First-principles data

crystal, space group, functional, volume [Å³ per atom]
Pd6Au5Ag, P2/m, MACE-MPA-0 (machine-learned potential), 16.7
Ga3Se3S, R-3m, GGA-PBEsol, 21.4